Simulation summary

According to PBEsol on r2SCAN+rVV10 geometries, a freestanding ZrO2 membrane with (-111) faces and 5 cation layers, derived from the monoclinic P21/c polymorph (double-sided H2O adsorption, 2 per side per 44 Å² cell) (remark: the same calculation in r2SCAN+rVV10 missed its lab check) has a surface energy (mean of both faces, relative to the crystal and free H2O at 0 K) of 0.17 J/m² and an energy change from the bare film (per H2O taken up, negative if favorable) of -1.266 eV.

According to LDA on r2SCAN+rVV10 geometries, a free-standing (112) slab of tetragonal (P42/nmc) HfO2 with 16 cation layers (symmetry-restricted bare slab, Miller indices for a 3.6 × 3.6 × 5.2 Å cell) (remark: not checked against measurements; keeps its phase only while its symmetry is held) has a surface energy (mean of both faces) of 1.92 J/m², an energy relative to the bulk monoclinic (P21/c) phase of 386.7 meV per cation and a magnitude of the difference between its faces' vacuum levels of 0.00 eV.

According to LDA on r2SCAN+rVV10 geometries, an unsupported 8-cation-layer (101) slab cleaved from ferroelectric o-Hf0.5Zr0.5O2 (Pca21) (polar axis c, Hf and Zr in alternate planes, at -1.5% biaxial strain, with 1 × (OH⁻ added on the positive face and H⁺ added on the negative face) per 36 Å² cell) (remark: not checked against measurements) has a surface energy (mean of both faces, relative to the equally strained crystal and free H2O at 0 K) of 1.30 J/m², an energy relative to the bulk monoclinic (P21/c) phase without strain and free H2O at 0 K of 402.7 meV per cation and an energy of the equally strained crystal that it was cut from relative to the bulk monoclinic (P21/c) phase without strain of 41.4 meV per cation.

At the r2SCAN+rVV10 level, an isolated TiO2(112) slab of 6 cation layers cleaved from bulk anatase (I41/amd) (double-sided HCl adsorption, 1 per side per 29 Å² cell) (remark: not checked against measurements) shows a surface energy (mean of both faces, relative to the crystal and free HCl at 0 K) of 0.45 J/m² and an energy change from the bare film (per HCl taken up, negative if favorable) of -1.326 eV.